Compound & Space group & System & Method & Remark & Calculated bandgap energy [eV] & measured \\
\hline
TiVW$_{2}$ & P4/mmm & - & HSE12 & - & 0.00 & - \\
Ag$_{4}$Pd$_{2}$GaAl & P$\bar{6}$m2 & - & LAK & - & 0.00 & - \\
A15 Mo$_{3}$Sn & Pm$\bar{3}$n & biaxially strained by -0.8% in the (110) plane & HISS & - & 0.00 & - \\
K$_{2}$Na$_{2}$SnO$_{4}$ & C2/m & - & WC & - & 1.27 & - \\
In$_{5}$GaAl$_{2}$O$_{12}$ & P1 & biaxially strained by +2% in the (100) plane & r2SCAN & - & 2.27 & - \\
AgTi & Cmme & same cell size and shape as MgTi & HSE06 & - & 0.00 & - \\
Ta4CP2N & P-3m1 & on the lattice of V4CP2N & HSE12 & - & 0.00 & - \\
HfSi$_{2}$GeO$_{8}$ & Cmmm & - & HSE06 & - & 5.11 & - \\
KNaGa$_{2}$Si$_{2}$ & P4mm & same cell size and shape as KNaAl$_{2}$Si$_{2}$ & HSEsol & - & 0.00 & - \\
SrInS$_{2}$Cl & C2/m & - & evGW0@r²SCAN & - & 3.47 & - \\
SnTe (tin(II) telluride) & Pnma & - & rev-vdW-DF2 & - & 0.00 & SnTe (rock salt): band gap 0.18 eV (300 K, direct) \\
HfSH$_{2}$ & Pmn2$_{1}$ & same cell size and shape as HfSeH$_{2}$ & GW (G0W0 from HSE06) & - & 1.21 & - \\
ordered Ge$_{0.7}$Si$_{0.3}$ & R3m & biaxially strained by +0.8% in the (11$\bar{2}$0) plane & GFN1-xTB (tight binding) & - & 0.17 & - \\
Ti2Ge & I4/mmm & - & vdW-DF2 & - & 0.00 & - \\
LaPt$_{2}$Mg$_{2}$ & P4/mmm & - & HSE06 & - & 0.00 & - \\
LaTi2Si2C & P4/mmm & on the lattice of LaV2Si2C & r2SCAN & - & 0.00 & - \\
catangasite (Ca$_{3}$Ga$_{3}$Si$_{2}$TaO$_{14}$) & - & - & HSE06 & - & 5.87 & - \\
WTaGeSi$_{3}$ & Cm & - & r²SCAN+SOC & - & 0.00 & - \\
Pt$_{3}$Ge$_{2}$ & P$\bar{3}$m1 & same cell size and shape as Rh$_{3}$Ge$_{2}$ & optB88-vdW & - & 0.00 & - \\
NaAcSbH & P$\bar{6}$m2 & +2% uniaxial deformation along [0001], cell otherwise fixed & WC & - & 0.85 & - \\
Sr$_{2}$Sb$_{2}$O$_{7}$ (strontium pyroantimonate) & Imma & - & HSE06 & - & 3.27 & band gap 3.86 eV \\
SnSi$_{2}$Ge$_{3}$ & Cm & - & HSE06 & - & 0.73 & - \\
MgCdZn$_{2}$Se$_{2}$S$_{2}$ & C2 & - & PBEsol & - & 1.61 & - \\
ScY$_{3}$Ag$_{2}$ & P4/mmm & - & HSE06 & - & 0.00 & - \\
RbErTe$_{2}$ & R$\bar{3}$m & same cell size and shape as KErTe$_{2}$ & HSE06 & doubtful & 1.98 & - \\
SrP3 & C2/m & - & AM05 & - & 0.31 & - \\
WMoS3Se & P3m1 & +2.4% uniaxial strain along [0001] & HSE06+D3(BJ) & - & 1.20 & - \\
MgLaPdSi$_{2}$ & F222 & - & PBEsol & - & 0.00 & - \\
Cd$_{3}$HgZn$_{2}$Te$_{6}$ & P3m1 & - & LC-ωPBE & - & 5.66 & - \\
In2GaTeSe2 & P3m1 & +1.6% uniaxial strain along [11-20] & WC & doubtful: the k-points may have missed a band edge, or a crossing of bands & 0.18 & - \\
La$_{5}$YAu$_{4}$In$_{2}$ & I4mm & - & HSEsol & - & 0.00 & - \\
Y$_{2}$Sc$_{2}$AlN$_{5}$ & R$\bar{3}$m & - & AM05 & doubtful: the gap is so narrow that the bands may be crossed or inverted & 0.08 & - \\